{"compound": "Hg10SSeTe8", "space_group": "P1", "system": "Bi-on-Te substitution (Bi_Te) (site 7 of 8), 1 out of 16", "method": "DFT (PBEsol)", "energy of substitution [eV]": 1.02}
{"compound": "IrNiSe4", "space_group": "C2/m", "system": "S-on-Se substitution (S_Se) (next to 2 Ir and 1 Ni), 1 out of 24", "method": "BEEF-vdW", "energy of substitution [eV]": -0.07}
{"compound": "CrSnO2", "space_group": "P63/mmc", "system": "Al-on-Cr substitution (Al_Cr), 1 out of 8", "method": "r2SCAN+rVV10", "energy of substitution [eV]": -1.88}
{"compound": "La6SiGe2Se3", "space_group": "P-1", "system": "Sb substituting for Ge, 1 in 6", "method": "r2SCAN+rVV10", "energy of substitution [eV]": -1.21}
{"compound": "Ca2Pd4SnGe3", "space_group": "P-4m2", "system": "Si-on-Ge substitution (Si_Ge) (4-fold site), 1 out of 12", "method": "r2SCAN+SOC", "energy of substitution [eV]": 0.01}
{"compound": "Sc6Al2CN", "space_group": "I4/mmm", "system": "Ge substituting for Al, 1 in 6", "method": "DFT (PBEsol)", "energy of substitution [eV]": -0.87}
{"compound": "WPt6Au", "space_group": "P4/mmm", "system": "Ga-on-Au substitution (Ga_Au), 1 out of 4", "method": "DFT (r2SCAN)", "energy of substitution [eV]": -1.59}
{"compound": "MgRh4ZnGa2", "space_group": "P4/mmm", "system": "Co-on-Zn substitution (Co_Zn), 1 out of 4", "method": "DFT (r2SCAN)", "energy of substitution [eV]": 1.20}
{"compound": "CaY2ZrAs4", "space_group": "P2/m", "system": "Ba substituting for Ca, 1 in 4", "method": "DFT (r2SCAN)", "energy of substitution [eV]": 1.34}
{"compound": "BiO2", "space_group": "C2/c", "system": "P-on-Bi substitution (P_Bi) (6-fold site), 1 out of 12", "method": "PET-MAD-S 1.6 (machine-learned potential)", "energy of substitution [eV]": -2.35}
{"compound": "In5SnSb3Te", "space_group": "P1", "system": "Mg-on-In substitution (Mg_In) (site 5 of 5), 1 out of 15", "method": "r2SCAN+D3(BJ)", "energy of substitution [eV]": -0.11}
{"compound": "CaYNi2As2", "space_group": "P63/mmc", "system": "Cu substituting for Ni, 1 in 12", "method": "MACE-MPA-0 (machine-learned potential)", "energy of substitution [eV]": 0.23}
{"compound": "Sr2IrAuC", "space_group": "P4/mmm", "system": "Ba-on-Sr substitution (Ba_Sr), 1 out of 12", "method": "vdW-DF-cx", "remark": "doubtful: it includes the strain energy of another functional's geometry", "energy of substitution [eV]": 0.30}
{"compound": "rhombohedral silver fulminate (AgNCO)", "system": "Li-on-Ag substitution (Li_Ag), 1 out of 6", "method": "rSCAN", "remark": "doubtful: it includes the strain energy of another functional's geometry", "energy of substitution [eV]": -2.47}
{"compound": "hP12-WB2", "space_group": "P63/mmc", "system": "Li-on-W substitution (Li_W), 1 out of 16", "method": "MACE-MPA-0 (machine-learned potential)", "energy of substitution [eV]": 0.68}
{"compound": "Ta2Nb2MoP5", "space_group": "P-6m2", "system": "Bi-on-Ta substitution (Bi_Ta), 1 out of 6", "method": "DFT (PBEsol)", "energy of substitution [eV]": 5.46}
{"compound": "AlPS3Se", "space_group": "P1", "system": "Cl-on-S substitution (Cl_S) (site 2 of 3), 1 out of 18", "method": "hybrid DFT (HSE06)", "energy of substitution [eV]": 0.17}
{"compound": "Sc3Cu2Zn3", "space_group": "P-62m", "system": "Hg-on-Zn substitution (Hg_Zn), 1 out of 9", "method": "vdW-DF-C09", "remark": "doubtful: it includes the strain energy of another functional's geometry", "energy of substitution [eV]": -0.55}
{"compound": "Cu3AsS4", "space_group": "P-43m", "system": "Fe substituting for Cu, 1 in 12", "method": "hybrid DFT (HSE06)", "energy of substitution [eV]": -0.51}
{"compound": "CuIn3As2Te2", "space_group": "P-4m2", "system": "Hg-on-Cu substitution (Hg_Cu), 1 out of 4", "method": "DFT-LDA", "remark": "doubtful: it includes the strain energy of another functional's geometry", "energy of substitution [eV]": 0.22}
{"compound": "MgCdSe2", "space_group": "Pmc21", "system": "Zn-on-Cd substitution (Zn_Cd), 1 out of 8", "method": "hybrid DFT (HSE06)", "remark": "doubtful: it includes the strain energy of another functional's geometry", "energy of substitution [eV]": -0.16}
{"compound": "Ba2Ag2AsSb", "space_group": "P-6m2", "system": "Si-on-As substitution (Si_As), 1 out of 4", "method": "hybrid DFT (HSE06)", "energy of substitution [eV]": 2.01}
{"compound": "GaAl6As7", "space_group": "R3", "system": "Se-on-As substitution (Se_As) (site 1 of 3), 1 out of 28", "method": "DFT (PBEsol)", "remark": "doubtful", "energy of substitution [eV]": 0.23}
{"compound": "FePd3", "space_group": "P63/mmc", "system": "Cu-on-Fe substitution (Cu_Fe), 1 out of 6", "method": "DFT (PBEsol)", "energy of substitution [eV]": 0.22}